Simulation summary

| crystal | space group | case | method | remark | work function [eV] |
|---|---|---|---|---|---|
| IrCu | - | (110) slab, ~8 Å thick ({110} of the parent tetragonal lattice), outermost Cu replaced by Ag | DFT-r2SCAN | - | 5.05 |
| (001) monoclinic Pt7Ag5 surface | C2/m | 20.6 Å thick | DFT (LDA) | - | 5.72 |
| (100) monoclinic ScMo5 surface | C2/m | 4.8 Å thick | DFT-PBEsol | - | 4.15 |
| GdPtSi | - | (110) slab, ≈7 Å thick, Pt → Au substitution at the outermost Pt sites | DFT-r2SCAN | - | 3.91 |
| (11-20) rhombohedral TiTa2NbMo4 surface | R-3m | 4.5 Å thick | HSE12 | - | 4.64 |
| (111) cubic Fr2WBr6 surface | Fm-3m | 6.2 Å thick | DFT-PBEsol | - | 3.98 |
| ZnMoN2 | P63/mmc | (11-20) surface, 7.2 Å film | DFT (LDA) | - | 4.38 |
| BaSr2Ga2Si2 | - | (010) film, about 12 Å thick (on the ordered crystal's own axes), with Na for the outermost Ba | DFT-HSE06 | - | 3.21 |
| (010) monoclinic Zn2SnAs3 surface | Cc | 18.3 Å thick | HISS | - | 5.81 |
| (100) tetragonal Sc3Mo4 surface | I4/mmm | 7.9 Å thick | DFT-PBEsol | - | 3.56 |
| (10-10) hexagonal GdNiAl surface | P-62m | 17.7 Å thick | DFT-HSE06 | - | 2.93 |
| (110) tetragonal MnRu5Al4 surface | P4/mmm | 6.3 Å thick | DFT (LDA) | - | 4.85 |
| (110) cubic iron monosilicide surface | Pm-3m | 13.5 Å thick | DFT (LDA) | - | 5.21 |
| (100) tetragonal SrMnRhGe2 surface | I-4m2 | 4.1 Å thick | DFT-PBEsol | - | 3.40 |
| (010) monoclinic PtSeTe surface | P21/m | 7.8 Å thick | LDA+SOC | - | 5.20 |
| Zr2Ge | - | (100) slab, ≈10 Å thick, Zr → Hf substitution at the outermost Zr sites | DFT (LDA) | - | 3.99 |
| YTi2Ga2 | I4/mmm | (100) surface, 6.0 Å film | DFT-PBEsol | - | 3.77 |
| ReSeTe | F-43m | (001) surface, 15.3 Å film | HISS+SOC | - | 4.77 |
| Hf2NbGa | - | (110) slab, ≈7 Å thick, Ga → Zn substitution at the outermost Ga sites | DFT (LDA) | - | 4.52 |
| (110) orthorhombic FeIr2Rh surface | Pmm2 | 8.7 Å thick | optB88-vdW | not the ground state | 5.17 |
| (100) tetragonal CaPt2Ga2 surface | I4/mmm | 6.1 Å thick | MS-B86bl | - | 3.71 |
| (10-10) hexagonal Y3CuAl5 surface | P-62m | 18.1 Å thick | DFT-HSE06 | - | 3.32 |
| (100) tetragonal BaPtIn3 surface | P4/nmm | 9.6 Å thick | r2SCAN+SOC | - | 3.62 |
| TiPtAu | - | (001) slab, slab thickness of about 8 Å, indexed in the ordered cell, Au atoms nearest the surface replaced with Cu | DFT (LDA) | - | 5.02 |